PW6B95-D3(BJ)//ωB97X-D3(BJ) gives the gas-phase ligand exchange ZnCl2 + SiH3N(CH3)2 → Zn(N(CH3)2)Cl + SiH3Cl (remark: not checked against measurements) a reaction enthalpy at 298 K of 74.1 kJ/mol.
r2SCAN-D4//PBE0-D3(BJ) predicts that the gas-phase reaction CH3F → CH2F + H (remark: not checked against measurements) has a reaction enthalpy at 298 K of 400.1 kJ/mol.
r2SCAN+rVV10//PBE0-D3(BJ) predicts that the gas-phase reaction H2O2 → H2 + O2 (remark: not checked against measurements) has a reaction enthalpy at 298 K of 100.8 kJ/mol.
ωB97M-V//ωB97X-D3(BJ) gives the gas-phase abstraction SiH(N(CH3)2)3 + H → Si(N(CH3)2)3 + H2 a reaction enthalpy at 298 K of -30.2 kJ/mol, a Gibbs energy of reaction at 100 °C and 1 bar of -46.9 kJ/mol, a Gibbs energy of reaction at 200 °C and 1 bar of -51.2 kJ/mol, a Gibbs energy of reaction at 300 °C and 1 bar of -55.4 kJ/mol and a Gibbs energy of reaction at 400 °C and 1 bar of -59.5 kJ/mol.
ωB97M-V//ωB97X-D3(BJ) predicts that the gas-phase proton-transfer reaction Si(CH₃)₄ + HCl → SiCl(CH₃)₃ + CH₄ has a reaction enthalpy at 298 K of -114.0 kJ/mol, a Gibbs energy of reaction at 100 °C and 1 bar of -116.7 kJ/mol, a Gibbs energy of reaction at 200 °C and 1 bar of -117.1 kJ/mol, a Gibbs energy of reaction at 300 °C and 1 bar of -117.3 kJ/mol and a Gibbs energy of reaction at 400 °C and 1 bar of -117.4 kJ/mol.
PBE0-D3(BJ) gives the gas-phase reaction CH2CHOH → CH2CHO + H (remark: not checked against measurements) a reaction enthalpy at 298 K of 341.3 kJ/mol and a reaction entropy at 298 K and 1 bar of 118 J/(mol K).
PBE0-D3(BJ)//ωB97X-D3(BJ) gives the gas-phase ligand exchange Cu(Me-amd) + SiH2Cl2 → CuCl + SiH2ClN(C(CH3)(NCH3))(CH3) (Me-amd: N,N'-dimethylacetamidinate) (remark: not checked against measurements) a reaction enthalpy at 298 K of -65.7 kJ/mol.
ωB97M-V//ωB97X-D3(BJ) gives the gas-phase protolysis Rh(cod)Cp + N2H4 → Rh(NH2NH)(cod) + CpH (cod: 1,5-cyclooctadiene) (remark: this method missed its lab check on transition metals' reaction enthalpies) a reaction enthalpy at 298 K of 131.7 kJ/mol, a Gibbs energy of reaction at 100 °C and 1 bar of 127.6 kJ/mol, a Gibbs energy of reaction at 200 °C and 1 bar of 126.2 kJ/mol, a Gibbs energy of reaction at 300 °C and 1 bar of 124.9 kJ/mol and a Gibbs energy of reaction at 400 °C and 1 bar of 123.4 kJ/mol.
ωB97M-V//ωB97X-D3(BJ) gives the gas-phase oxidative addition Ir(hfac)(CO) + H2 → IrH2(hfac)(CO) (hfac: hexafluoroacetylacetonate) (remark: this method missed its lab check on transition metals' reaction enthalpies) a reaction enthalpy at 298 K of -196.5 kJ/mol, a Gibbs energy of reaction at 100 °C and 1 bar of -152.0 kJ/mol, a Gibbs energy of reaction at 200 °C and 1 bar of -139.5 kJ/mol, a Gibbs energy of reaction at 300 °C and 1 bar of -126.8 kJ/mol and a Gibbs energy of reaction at 400 °C and 1 bar of -114.1 kJ/mol.
PBE0-D3(BJ) predicts that the gas-phase reaction CH2CHCHCHCCH → CH2CHCHCCCH + H (remark: not checked against measurements) has a reaction enthalpy at 298 K of 400.0 kJ/mol and a reaction entropy at 298 K and 1 bar of 129 J/(mol K).
RPBE//PBE0-D3(BJ) predicts that the gas-phase reaction MoO2Cl → MoOCl + O (remark: not checked against measurements) has a reaction enthalpy at 298 K of 638.0 kJ/mol.
PW6B95-D3(BJ)//ωB97X-D3(BJ) (ωB97X-V for some structures) gives the gas-phase ligand exchange Ru(Me-amd)2(CO)2 + Al(CH3)3 → Ru(Me-amd)(CH3)(CO)2 + Al(Me-amd)(CH3)2 (Me-amd: N,N'-dimethylacetamidinate) (remark: not checked against measurements) a reaction enthalpy at 298 K of -68.3 kJ/mol.